r2SCAN meta-GGA run on underdense amorphous InGaZnO4 of density 4.75 g/cm³, O atom (neighbours Zn at 1.96 Å (which has 4 O), Zn at 2.02 Å (4 O), In at 2.12 Å (3 O), Zn at 2.13 Å (4 O); 3.42 Å from the defect) at an O vacancy (charge +1; the missing O was bonded to 1 In, 1 Ga and 1 Zn; nearest metals In at 1.8 Å, Zn at 2.0 Å, Ga at 2.8 Å, In at 3.6 Å and Zn at 4.0 Å) (remark: not checked against measurements; a learned potential made the glass; this form is never the stable one in HSE06) finished: ¹⁷O isotropic hyperfine coupling constant = -54.3 MHz, ¹⁷O HFC tensor principal value of least magnitude = -35.2 MHz, ¹⁷O hyperfine principal value (intermediate in magnitude) = -35.4 MHz, largest-magnitude principal value of the ¹⁷O hyperfine tensor = -92.2 MHz